With r²SCAN-D4/SMD//B3LYP-D4, we obtain for the aqueous reaction HF + H8N4Si2 (SMILES N[Si]1(N)N[SiH2]N1) → SiF(NH2)2(NHSiH2NH2) (undissociated molecules at 1 mol/L in pure water, no explicit solvent) (remark: checked against only a few measurements; the continuum hydrates HF too weakly) a G(products) − G(reactants) at 25 °C of -136.2 kJ/mol.

Calculations on H interstitial in amorphous In-Ga-Zn-O (In:Ga:Zn = 2:1:1) with r²SCAN + transition-state theory (remark: a learned potential made the glass; the activation energy is too high, to judge by measurements) yield a standard deviation across samples of the Arrhenius activation energy of defect diffusion, charge state +1, 100 to 400 °C of 0.19 eV.

With r²SCAN+rVV10, we obtain for a bilayer of MoSSe (S-Mo-Se from the bottom) sliding from AbA BcB to AbA CaC stacking (stacking listed bottom to top, anions in uppercase) (remark: not checked against measurements) a sliding energy barrier from AbA CaC stacking of 11.90 meV per unit cell and a peak interlayer shear stress (out of AbA BcB stacking) of 506 MPa.

With HSE06, we obtain for Mg on Al's site in YAl3N4 (space group Cm) (an ordered alloy, on the 2a site with 4 N neighbours at a mean 1.95 Å) (remark: this charge state isn't settled) a d_min(Mg–N), q = +3 of 2.03 Å, a Mg dopant offset from the lattice site at q = +3 of 0.83 Å, a d_min(Mg–N), q = +2 of 2.01 Å and a Mg dopant offset from the lattice site at q = +2 of 0.66 Å.

Calculations on an O atom (bonded to 4 In at 2.16 to 2.28 Å) in amorphous InGaZnO4 of low density (5.24 g/cm³) (defect-free, quenched sample 8) with r²SCAN with semicore states (remark: such values missed their lab check; a learned potential made the glass) yield a ¹⁷O C_Q of 1.67 MHz.

Calculations on Nb_{Zn} in B4 ZnO (net charge +3 e) with r²SCAN yield a niobium–oxygen distance for the 4 closest oxygen neighbors of 1.87 Å and a radial force constant kr between Nb and each of its 4 nearest O neighbours of 22.3 eV/Å².

Calculations on MoF6 adsorbed on a full inhibitor layer of (dimethylamino)trimethylsilane (bound by SiMe3(NMe2) + H* → SiC3H9* + C2H7N; 2.7 per nm²) on amorphous Al2O3 with 7.2×10¹⁴ OH/cm² (lateral cell area 1.11 nm², under 10 Pa of gas) with transition-state theory on rev-vdW-DF2//r²SCAN+rVV10 (remark: not checked against measurements; one patch of a glass that a learned potential made; the slab has a lower form; with estimated vibrations) yield a log₁₀ of the equilibrium fractional surface coverage of the undissociated molecule at 400 °C, reactions excluded of -9.6.

Calculations on an F atom (bonded to C; one of 3 alike) of intact adsorbed hexafluorobutadiene on clean Mo(110) surface (coverage = 0.89/nm2) with r²SCAN on r²SCAN+rVV10 geometries (remark: at best metastable, as a reacted form is lower) yield a Bader charge on F in the ground state of -0.67 e, a final-state Bader charge of F, including the core-hole charge of 0.02 e, a core-hole-induced increase in the adsorbate's Bader electron count (overestimates CT) of 0.65 and a difference between the highest and lowest initial-state F 1s shifts of like atoms of 0.09 eV.

With r²SCAN, we obtain for B on Si's site next to interstitial H in beta-Si3N4 (space group P63/m) (in its lowest form at each charge) (remark: the pair may not be bound; not checked against measurements) a relaxation volume in charge state -2 with the Fermi level at the valence band maximum of -0.2 Å³, a relaxation volume at charge -2, Fermi level at the bottom of the conduction band of -4.9 Å³, a dE_f/dε_∥ ((001) biaxial strain, tension positive, charge state -2, EF = E_VBM) of -92 meV/%, a dE_f/dε for uniaxial stress ∥ [100] (ε > 0 in tension, q = -2, EF = E_VBM, min. over orientations) of -79 meV/% and a maximum strain derivative of the defect formation energy over orientations, uniaxial tension along [100], charge state -2, Fermi level at the VBM of 6 meV/%.

Calculations on the reaction Ta-O + H2 → Ta-H + H-O of one molecule with one Ta-O bond in amorphous phase of Ta2O5 (initial state with the molecule next to one typical site: 2.05 Å bond, target Ta with 6 O neighbors, leaving O with 3 Ta neighbors, angles to the bond 108° and 124°) with r²SCAN+rVV10 (remark: a learned potential made the glass) yield an atoms-in-molecules (AIM) charge on the Ta undergoing attack of 2.92 e, a net atomic charge of the leaving O from Bader analysis of -1.26 e, a net Bader charge on the reacting molecule's attacking H of -0.02 e and a Bader effective charge of the H atom that undergoes transfer of 0.02 e.

Calculations on the reaction O-H* + O-Mg(C5H5)* → (O)2Mg* + CpH (later ligand exchange; following O-H* + MgCp2 → O-Mg(C5H5)* + CpH; the grafted Mg is bonded to one O and one OH of the surface) on amorphous SiO2 with 4.1 OH per nm² (1.45 nm² cell) with ωB97M-V//r²SCAN+rVV10 (remark: r2SCAN+rVV10 missed its lab check on barriers; one patch of a glass that a learned potential made) yield a ΔE‡ of 0.75 eV, an energy barrier of the reverse surface reaction, from adsorbed products of 0.66 eV and an energetic span δE, max(Ej − Ei) with state j after state i, desorption included of 1.49 eV.

With ωB97X-D3(BJ), we obtain for gaseous HfCpBr2 (name: dibromo(cyclopentadienyl)hafnium) a Hirshfeld charge of the hafnium atom of 0.42 e, a total Hirshfeld charge of the cyclopentadienyl group of 0.02 e, a Hirshfeld partial charge on each bromine atom of -0.22 e, a Hf Hirshfeld spin population of 0.84, a Hirshfeld spin population ρs(Cp) of 0.13 and an unpaired spin population on each bromine from Hirshfeld analysis of 0.01.

With r²SCAN+rVV10, we obtain for a C atom (bonded to 2 H, C and Si) of intact adsorbed Si(nPr)(OMe)3 on HfO2(-111) (monoclinic, hydroxylated, 2.3 terminal OH nm⁻² + 2.3 bridging OH nm⁻²) (coverage = 0.76/nm2) a shortest C–H bond of 1.09 Å, a largest bond length d(C–H) of 1.10 Å, a C-C bond distance of 1.53 Å, a C-Si bond distance of 1.89 Å and a height h above the top non-H atom of the adsorbate-free slab of 1.8 Å.

Calculations on [0001](11-20) slip in Au1 Sn1 (space group No. 194) (interplanar spacing 2.18 Å at the slip plane) with r²SCAN (remark: not checked against measurements) yield an unstable stacking energy, atoms relaxed laterally as well as along the fault normal of 494 mJ/m² and a u_max/u_slip on the γ-line, relaxed both normal to the plane and sideways of 0.44.

Calculations on magnesium-doped Hf0.5Zr0.5O2, monoclinic P21/c polymorph, 3.12% cation-site substitution, 1.56% of O sites vacant as compensation (in-plane lattice fixed to the polar phase's (001) plane at -3% biaxial strain, most stable orientation of this phase, one Zr16Hf15MgO63 special quasirandom structure) with r²SCAN (remark: not checked against measurements) yield a smallest pseudocubic lattice constant of 4.898 Å, an intermediate pseudocubic lattice constant of 5.100 Å and a longest pseudocubic lattice constant of 5.427 Å.

With PBEsol on r²SCAN geometries, we obtain for the recoil ejection of Cl from the surface of initially bare Si(100), with buckled dimers (p(2×2)), then modified (added Cl: 5.1 per nm²) (kick along the outward normal to the Cl atom, which has 1 Cl-Si bond to the surface and is outermost, 1.18 nm² cell at 0 K) (remark: the same calculation in r2SCAN missed its lab check on differences between elements' cohesive energies) a neutral Cl removal energy at frozen geometry of 4.33 eV.